DFT results

Crystal, Space group, Case, Theory, Remark, Result, experimental value
MoSn3S8, R-3m, -3.6% biaxial strain in the (11-20) plane, PBE, -, lattice parameter along the a axis 7.343 Å; unit cell dimension c 17.17 Å; mass density 4.272 g/cc; mean distance to the closest neighbouring atom 2.495 Å; shortest Mo–X distance (X in the first shell) 2.428 Å; largest Mo–ligand distance in the first coordination shell 2.446 Å, -
PbGe3Se4, Pm, -, r2SCAN+rVV10, -, V/N 24.9 A^3/atom, -
Cr2SSe, No. 99, -, SevenNet-l3i5 (machine-learned potential), doubtful: it includes the strain energy of another functional's geometry, formation enthalpy -0.38 eV atom⁻¹, -
NiPt2Fe, No. 123, (110)-plane biaxial strain: +2%, r²SCAN, -, computed E_gap 0.00 eV, -
Cu5Ca, No. 191, (11-20)-plane biaxial strain: -0.5%, PBEsol, doubtful, ε⊥ (normal to the (11-20) plane) 0.612 %, -
Ti3HfN4, No. 123, (001)-plane biaxial strain: +1%, GFN1-xTB (tight binding), -, V/N 9.6 A^3/atom, -
CuCo, No. 67, -, PET-OMat-S (machine-learned potential), -, formation enthalpy 0.12 eV atom⁻¹, -
fct FePt, -, -, PBE, -, mass density 14.89 g/cc; mean distance to the closest neighbouring atom 2.695 Å; lattice parameter along the a axis 2.726 Å; unit cell dimension c 3.767 Å; average Pt-site bond length (12 nearest neighbors) 2.705 Å, "a = 2.72, c = 3.72 Å (tetragonal, primitive tetragonal cell, X-ray powder diffraction); FePt (tetraferroplatinum, P4/mmm): density 15.07 g/cm³"
corundum-type Mg4Ta2O9, P-3c1, -1.5% biaxial strain in the (11-20) plane, PBEsol, -, energy difference ΔE with respect to the unstrained lattice 4.931 meV/atom; average in-plane stress (σxx + σyy)/2 (tensile > 0) -4.528 GPa, -
t-hafnium oxide, -, -, PBE, -, C33 265.2 GPa; C44 2.16 GPa; Poisson's ratio (Voigt–Reuss–Hill average) 0.394, HfO2 (phase not stated): Poisson's ratio 0.25 (bulk value)
α-tungsten trioxide, No. 129, -, PBE, -, K0 153 GPa, WO3 (P21/c): bulk modulus 27 GPa
Ga3YO6, No. 146, (0001)-plane biaxial strain: -1%, PBE, -, lattice parameter along the a axis 5.196 Å; unit cell dimension c 14.04 Å; mass density 5.979 g/cc; mean distance to the closest neighbouring atom 1.975 Å; shortest Y–X distance (X in the first shell) 2.175 Å; largest Y–ligand distance in the first coordination shell 2.385 Å, -
rutile molybdenum dioxide, -, "uniaxial ε_[001] = +3.6%, ε⊥ = 0", PBE, -, net magnetic moment μ 0.67 μ_B/atom, -
Ni7Co2Fe2Cu, No. 115, -, r²SCAN, -, net magnetic moment μ 1.19 μ_B/atom, -
rock-salt indium monotelluride, -, (001)-plane biaxial strain: +0.5%, LDA, without LO-TO splitting, highest optical phonon frequency at Γ 98 1/cm, -
GeBi2Te4, -, "2D sheet, uniaxially strained in-plane by -1%, normal to a shortest lattice vector", HSE06@PBE, -, computed minimum direct energy gap 0.992 eV, -
Ti2Cd2P3Cl3, No. 12, at a pressure of 1.5 GPa, PET-OMat-S+D3(BJ) (machine-learned potential), -, V/N 19.7 A^3/atom, -
cubic perovskite calcium titanate, -, -, PBEsol, without LO-TO splitting, highest optical phonon frequency at Γ 590 1/cm, -
LiHV2O6, No. 146, -, HSE03, -, computed E_gap 3.24 eV, -
Bi2RuAlO6, P4/mmm, -, PBE, -, spin polarization near EF -6.78 %; largest single-site spin moment (m_max) 0.390 μ_B, -
Ti3YLa2O9, No. 164, at a pressure of 4 GPa, PET-OMat-S (machine-learned potential), -, V/N 12.0 A^3/atom, -
SnSi4C5, R3m, +1.5% uniaxial strain along [11-20], GFN1-xTB (tight binding), -, V/N 11.8 A^3/atom, -
BaAgF3, No. 221, -, PBEsol, -, mass density 5.548 g/cc; mean distance to the closest neighbouring atom 2.430 Å; lattice parameter along the a axis 4.489 Å; average Ag-site bond length (6 nearest neighbors) 2.244 Å, -
copper chromium disulfide, No. 160, -, LDA, -, lowest zone-centre optic mode frequency (negative when imaginary) 97.28 1/cm, -
NdCd, Pm-3m, +1% biaxial strain in the (110) plane, PBEsol, -, density of states within about 0.2 eV of the Fermi energy 4.186 states/eV per atom; average vF 0.931 10⁵ m/s; spin polarization near EF 86.14 %; largest single-site spin moment (m_max) 3.255 μ_B; energy difference ΔE with respect to the unstrained lattice 1.337 meV/atom; average in-plane stress (σxx + σyy)/2 (tensile > 0) 0.888 GPa, -
Zr2MnSi4, Cmcm, -, PBE, -, V/N 16.2 A^3/atom, -
TiZrSi2, No. 11, (010)-plane biaxial strain: +0.5%, PBE, -, largest Si–ligand distance in the first coordination shell 2.879 Å; ε⊥ (normal to the (010) plane) -0.371 %, -
GaRhTi2, No. 47, -, r²SCAN, -, density of states within about 0.2 eV of the Fermi energy 0.915 states/eV per atom; average vF 3.036 10⁵ m/s, -
PbAg2PAs, No. 99, -, PBE+D3(BJ), doubtful: it includes the strain energy of another functional's geometry, formation enthalpy 0.30 eV atom⁻¹, -
Pd3Ti2, No. 63, -, PBE, -, formation enthalpy -0.60 eV atom⁻¹, -
SnZrS4, -, 2D sheet, LDA, -, ionisation energy 6.63 eV, -
Au3NaS2, No. 227, -, LDA, doubtful: the cell is unstable against strain in DFT, C11 42.05 GPa; C12 37.47 GPa; C44 -13.25 GPa, -